Task: estimate the ωB97M-V/SMD//B3LYP-D4 result for the first intermediate in the aqueous cleavage of the Si-O bond of Si(OH)3-OSiH3 (a cluster model of SiO2) by water (helped by H3PO4) (3 further explicit waters, etchant at 1 mol/L, associative path; at this point: adduct).
Answer: Wiberg bond index of the Si–O bond to the leaving group 0.59, IAO net charge q(Si) of the central atom 1.88 e and partial charge on the leaving oxygen from intrinsic atomic orbital analysis -1.01 e

Task: estimate the ωB97M-V/SMD//B3LYP-D4 result for the first intermediate in the aqueous cleavage of the Si-O bond of Si(OSiH3)F2-OSiH3 (a cluster model of SiO2) by H3PO4 with H3O⁺ (3 further explicit waters, etchant at 1 mol/L, its parts already together, associative path; at this point: adduct).
Answer: Wiberg bond index of the Si–O bond to the leaving group 0.67, IAO net charge q(Si) of the central atom 1.96 e and partial charge on the leaving oxygen from intrinsic atomic orbital analysis -1.00 e

Task: estimate the ωB97M-V/SMD//B3LYP-D4 result for the third transition state in the aqueous cleavage of the Si-O bond of Si(OSi(OH)3)F2-OSi(OH)3 (a cluster model of SiO2) by HF with H3O⁺ (3 further explicit waters, etchant at 1 mol/L, its parts already together, associative path; at this point: Si-O breaks).
Answer: Wiberg bond index of the Si–O bond to the leaving group 0.27, IAO net charge q(Si) of the central atom 2.08 e and partial charge on the leaving oxygen from intrinsic atomic orbital analysis -0.86 e

Q: What does ωB97M-V/SMD//B3LYP-D4 give for the intermediate in the aqueous cleavage of the Si-O bond of Si(OSiH3)2(CH3)-OSiH3 (a cluster model of a low-k organosilicate) by water (helped by H2SO4) (3 further explicit waters, etchant at 1 mol/L, its parts already together, associative path; at this point: adduct)?
A: The Wiberg bond index of the Si–O bond to the leaving group is 0.32, the IAO net charge q(Si) of the central atom is 1.77 e and the partial charge on the leaving oxygen from intrinsic atomic orbital analysis is -0.84 e.

Task: estimate the ωB97M-V/SMD//B3LYP-D4 result for the second transition state in the aqueous cleavage of the Si-O bond of Si(OH)F2-OSi(OH)3 (a cluster model of SiO2) by OH⁻ (3 further explicit waters, etchant at 1 mol/L, associative path; at this point: Si-O breaks).
Answer: Wiberg bond index of the Si–O bond to the leaving group 0.13, IAO net charge q(Si) of the central atom 2.01 e and partial charge on the leaving oxygen from intrinsic atomic orbital analysis -1.05 e

Q: What does ωB97M-V/SMD//B3LYP-D4 give for the second transition state in the aqueous cleavage of the Si-O bond of SiF2-O in the ring SiF2O(SiH2O)2 (a cluster model of strained SiO2) by water (helped by H3PO4) (3 further explicit waters, etchant at 1 mol/L, associative path; at this point: H transfer)?
A: The Wiberg bond index of the Si–O bond to the leaving group is 0.52, the IAO net charge q(Si) of the central atom is 1.97 e and the partial charge on the leaving oxygen from intrinsic atomic orbital analysis is -1.01 e.

Task: estimate the ωB97M-V/SMD//B3LYP-D4 result for the third intermediate in the aqueous cleavage of the Si-O bond of Si(OH)3-OSi(OH)3 (a cluster model of SiO2) by acid hydrolysis with H3O⁺ (4 further explicit waters, etchant at 1 mol/L, associative path; at this point: adduct).
Answer: Wiberg bond index of the Si–O bond to the leaving group 0.30, IAO net charge q(Si) of the central atom 1.90 e and partial charge on the leaving oxygen from intrinsic atomic orbital analysis -0.86 e

Task: estimate the ωB97M-V/SMD//B3LYP-D4 result for the first transition state in the aqueous cleavage of the Si-O bond of SiF3-OB(OH)2 (a cluster model of borosilicate glass) by H3PO4 (3 further explicit waters, etchant at 1 mol/L, associative path; at this point: Si-O forms).
Answer: Wiberg bond index of the Si–O bond to the leaving group 0.74, IAO net charge q(Si) of the central atom 2.09 e, partial charge on the leaving oxygen from intrinsic atomic orbital analysis -0.87 e and Si-O Wiberg bond order (forming bond) 0.21

Q: What does ωB97M-V/SMD//B3LYP-D4 give for the third transition state in the aqueous cleavage of the Si-O bond of Si(OSiH3)(OH)2-OSiH3 (a cluster model of SiO2) by water (3 further explicit waters, in pure water, associative path; at this point: H transfer)?
A: The Wiberg bond index of the Si–O bond to the leaving group is 0.41, the IAO net charge q(Si) of the central atom is 1.86 e and the partial charge on the leaving oxygen from intrinsic atomic orbital analysis is -0.91 e.

Q: What does ωB97M-V/SMD//B3LYP-D4 give for the second saddle point along the reaction coordinate for Si–O cleavage by NH$_{2}$O⁻ in water (SiO$_{2}$ modeled as a Si(OH)$_{2}$F-OSiH$_{3}$ cluster) (3 further explicit waters, etchant at 1 mol/L, associative path; at this point: Si-O breaks)?
A: The Wiberg bond index of the Si–O bond to the leaving group is 0.18, the IAO net charge q(Si) of the central atom is 1.94 e and the partial charge on the leaving oxygen from intrinsic atomic orbital analysis is -1.03 e.

Task: estimate the ωB97M-V/SMD//B3LYP-D4 result for the intermediate in the aqueous cleavage of the Si-O bond of Si(OH)2-O in the ring Si(OH)2O(Si(OH)2O) (a cluster model of strained SiO2) by OH⁻ (3 further explicit waters, etchant at 1 mol/L, associative path; at this point: adduct).
Answer: Wiberg bond index of the Si–O bond to the leaving group 0.40, IAO net charge q(Si) of the central atom 1.88 e and partial charge on the leaving oxygen from intrinsic atomic orbital analysis -1.05 e

Q: What does ωB97M-V/SMD//B3LYP-D4 give for the second TS in the aqueous Si-O bond-breaking reaction between H$_{2}$SO$_{4}$ and the SiF$_{3}$-OSiH$_{3}$ cluster model of SiO$_{2}$ (3 further explicit waters, etchant at 1 mol/L, its parts already together, associative path; at this point: H transfer)?
A: The Wiberg bond index of the Si–O bond to the leaving group is 0.47, the IAO net charge q(Si) of the central atom is 2.03 e and the partial charge on the leaving oxygen from intrinsic atomic orbital analysis is -0.89 e.